DFT results

Calculations on negative charge carriers (e⁻) in wurtzite beryllium telluride (P6$_3$mc, #186) with HSE06 with spin–orbit coupling yield a maximum PF/τ at 300 K of 45 ×10¹⁰ W/(m K² s), a maximum PF/τ at 600 K of 120 ×10¹⁰ W/(m K² s) and a maximum PF/τ at 900 K of 190 ×10¹⁰ W/(m K² s).
Calculations on cubic AlBiBa$_2$O$_6$ (Fm$\bar{3}$m, #225) with r2SCAN with spin–orbit coupling (remark: The undoped crystal's own electrons and holes change the coefficient by 10 μV/K or more up to 10¹⁸ per cm³ at 300 K, up to 10²⁰ at 600 K and up to 10²⁰ at 900 K, and the second set's often at heavier doping and lower temperature too. Those values, of which some even have their sign reversed, hang on the gap, and on giving electrons and holes the same relaxation time. r2SCAN usually makes a gap too narrow. HSE06 gives these bands a gap of 1.24 eV) yield a S (undoped, 300 K) of -373 uV/K, a S (undoped, 600 K) of -174 uV/K and a S (undoped, 900 K) of -124 uV/K.
Calculations on electrons in LiMg2Tl (Fm-3m) with r2SCAN with spin–orbit coupling (remark: The undoped crystal's own electrons and holes change the coefficient by 10 μV/K or more up to 10²¹ per cm³ at 300 K, up to 10²¹ at 600 K and up to 10²¹ at 900 K, and the second set's often at heavier doping and lower temperature too. Those values hang on the overlap, and on giving electrons and holes the same relaxation time. r2SCAN can close a real gap. HSE06 gives these bands no gap) yield a maximum PF/τ at 300 K of 2.2 ×10¹⁰ W/(m K² s), a maximum PF/τ at 600 K of 7.5 ×10¹⁰ W/(m K² s) and a maximum PF/τ at 900 K of 15 ×10¹⁰ W/(m K² s).
With r2SCAN, we obtain for LuAG (LuAG) an average linear thermal expansion coefficient at 1000 K of 8.8 ppm/K and an average linear thermal expansion coefficient at 1300 K of 8.9 ppm/K.
With r2SCAN with spin–orbit coupling, we obtain for negative charge carriers (e⁻) in orthorhombic ammonium beryllium phosphate (Pna2$_1$, #33) a S at carrier concentration 1e+18 cm⁻³ and T = 300 K of -414 uV/K, a S at carrier concentration 1e+19 cm⁻³ and T = 300 K of -223 uV/K and a S at carrier concentration 1e+20 cm⁻³ and T = 300 K of -73 uV/K.
With r2SCAN+U, we obtain for monoclinic Cr$_2$CaF$_{10}$ (C2, #5) a cell volume per atom of 14.8 Å^3/atom.
With r2SCAN+rVV10, we obtain for Hg3(BO3)2 (R-3c) a Hg phonon band center of 94 cm⁻¹, a B phonon band center of 889 cm⁻¹ and an O phonon band center of 495 cm⁻¹.
Calculations on orthorhombic Sc$_5$Ge$_4$ (Pnma, #62) (at 300 kelvin) with r2SCAN (remark: metallic, and in good metals electrons carry most of the heat; the lattice part leaves out scattering by electrons, so may be too high) yield a Wiedemann–Franz estimate of the electron thermal conductivity in PBEsol at 300 K of 4.6 W/(m K), a lattice component of thermal conductivity (κ$_l$) of 2.5 W/(m K), a κ$_{lat}$ without phonon-isotope scattering of 2.6 W/(m K), a κ$_{lat}$ (grain size 100 nm) of 2.0 W/(m K), a lattice thermal diffusivity of 1.3 mm²/s, an isochoric heat capacity per unit volume of 1.96 MJ/(m³ K) and a heat-capacity-weighted anharmonic linewidth-to-frequency ratio in percent of 0.97.